Simulation summary

[HSE06 on r2SCAN+rVV10 geometries] antipolar Pbca-Hf0.5Zr0.5O2 with 12.5% of the host cations replaced by scandium and 6.25% by tungsten, no applied stress, one SQS realization with cell contents Hf13Zr13Sc4W2O64 (remark: not checked against measurements): calculated band gap (counting any defect levels) = 3.72 eV